Crystal	Symmetry	System	lab value	Method	Remark	Calculated band gap [eV]
Ge2Ga2Te5	P-3m1, trigonal	in the unit cell of Ge2Sb2Te5	-	GGA-PBEsol	-	0.00
MgCd2ZnO4	P3m1	-	-	GGA-PBEsol	-	0.17
h-boron nitride	P63/mmc, hexagonal	under 3 GPa	BN (hexagonal, P63/mmc) at ambient pressure: band gap = 5.8 eV (direct)	GW (G0W0 from PBE)	-	4.78
ordered W0.5Mo0.5SeTe	P-6m2, hexagonal	-2.25% (0001) biaxial strain	-	optB88-vdW	-	0.26
MnFe4	I4/mmm, tetragonal	-1% (001) biaxial strain	-	GGA-PBE	doubtful	0.00
NbWMo2S8	Pmm2, orthorhombic	-1% (010) biaxial strain	-	optB88-vdW	-	0.00
ordered In0.8Al0.2As	Cm, monoclinic	-	-	r2SCANh	-	1.01
KHfPBr2	P-6m2, hexagonal	-	-	GGA-PBE	-	0.52
FeNiB2	I-4m2, tetragonal	+3.6% (100) biaxial strain	-	DFT-LDA	-	0.00
ordered Sn0.5Si0.5O2	Cmmm, orthorhombic	-1.5% (100) biaxial strain	-	PBE+D3	-	2.40
InAl5N6	P3m1, trigonal	sheared by +5.4% between the [0001] and [11-20] axes	-	GGA-PBEsol	-	1.41
Y2SSe2	P-6m2, hexagonal	-1% (0001) biaxial strain	-	GW (G0W0 from PBE)	-	2.08
ordered Sn0.25Si0.75	P3m1, trigonal	-0.8% (0001) biaxial strain	-	WC	-	0.00
GaB5N4P2	Cm	-	-	HSE06@PBE	-	1.62
PdCu2O4	I41/a, tetragonal	in the unit cell of NiCu2O4	-	HSE	-	0.00
Ge9Si5	R3m, rhombohedral	-	-	GGA-PBE	-	0.46
B2 caesium bromide	-	-	band gap = 7.3 eV (CsCl type, mostly low-temperature values)	GW (G0W0 from LDA)	-	6.54
tetragonal perovskite barium metatitanate	-	uniaxially strained by +1.6% along [001]	unstrained BaTiO3 (P4mm): band gap = 3.23 eV	HSE	-	3.25
HfNiSi	F-43m, cubic	-	-	GGA-PBEsol	-	0.71
GaAlNP	P3m1, trigonal	under 3 GPa	-	PBEsol0	doubtful: the run may have ended in a false, metastable or unconverged electronic or spin state	0.80
ZrMoO5	Pm, monoclinic	-1% (010) biaxial strain	-	revPBE	-	0.64
ordered Ta1.5Nb0.5O5	Amm2, orthorhombic	uniaxially strained by +0.5% along [100]	-	GGA-PBE	-	2.72
B2PN	-	freestanding sheet, ε = +1.6% along the shortest lattice translation, zero transverse strain	-	LAK	-	2.38
nevskite (bismuth monoselenide)	-	-	-	GGA-PBE	-	0.00